Computed values

MoPt2-type VNi₂, for T = 300 K by r2SCAN → median phonon MFP for thermal transport 20 nm, median group velocity vg of the heat carriers 2.8 km s⁻¹, median lifetime of the phonons responsible for heat conduction 7.2 ps
Ca₄P₆N₁₂S (No. 217), for T = 600 K by r2SCAN → median phonon MFP for thermal transport 1.9 nm, median group velocity vg of the heat carriers 2.9 km s⁻¹, median lifetime of the phonons responsible for heat conduction 0.76 ps
Ba₄OF₆ (No. 137), for T = 300 K by r2SCAN → median phonon MFP for thermal transport 54 nm, median group velocity vg of the heat carriers 2.0 km s⁻¹, median lifetime of the phonons responsible for heat conduction 20 ps
AgCrO₂F₂ (No. 11), for T = 300 K by r2SCAN+U → median phonon MFP for thermal transport 3.0 nm, median group velocity vg of the heat carriers 2.2 km s⁻¹, median lifetime of the phonons responsible for heat conduction 1.7 ps